DFT results

compound & system & functional & remark & result \\
\hline
Al(Me-amd)(C2H5) on Al3Sc(111) terminated by both Al and Sc & Me-amd: N,N'-dimethylacetamidinate & rev-vdW-DF2 & - & shortest Al_ads–Al_surf distance 2.75 angstrom; minimum bond length from adsorbed-species aluminum to surface scandium 3.03 angstrom; minimum bond length from adsorbed-species nitrogen to surface scandium 2.44 angstrom; max. Al-C bond length (adsorbate) 2.43 angstrom; largest C-C bond length inside the adsorbate 1.53 angstrom; max. Al-N bond length (adsorbate) 2.00 angstrom \\
Al(CH3CH(CH2)CH3)2 adsorbed on Al-terminated θ-CuAl2(001) & - & rev-vdW-DF2 & - & shortest Al_ads–Al_surf distance 2.66 angstrom; d(Al–C) in the adsorbate 2.01 angstrom; largest C-C bond length inside the adsorbate 1.54 angstrom \\
Al(N(CH3)2) adsorbed on Al-terminated RuAl(100) & - & rev-vdW-DF2 & - & shortest Al_ads–Al_surf distance 2.74 angstrom; minimum bond length from adsorbed-species nitrogen to surface aluminum 2.00 angstrom; d(Al–N) in the adsorbate 2.03 angstrom; d(C–N) in the adsorbate 1.48 angstrom \\
AlH2(CH3CH(CH3)O) adsorbed on Al-terminated γ-TiAl(110) & - & rev-vdW-DF2 & some starts fell apart, so it may be short-lived & shortest Al_ads–Al_surf distance 2.66 angstrom; minimum bond length from adsorbed-species aluminum to surface titanium 2.83 angstrom; minimum bond length from adsorbed-species oxygen to surface aluminum 1.87 angstrom; minimum bond length from adsorbed-species hydrogen to surface aluminum 1.75 angstrom; internal C-C bond length of the adsorbate 1.52 angstrom; d(Al–O) in the adsorbate 1.86 angstrom \\
AlH(N(CH3)2)2 adsorbed on Al-terminated Al3Ta(110) & - & rev-vdW-DF2 & - & shortest Al_ads–Al_surf distance 2.60 angstrom; minimum bond length from adsorbed-species aluminum to surface tantalum 2.68 angstrom; minimum bond length from adsorbed-species nitrogen to surface aluminum 2.10 angstrom; minimum bond length from adsorbed-species hydrogen to surface aluminum 1.79 angstrom; max. Al-N bond length (adsorbate) 1.97 angstrom; d(C–N) in the adsorbate 1.48 angstrom \\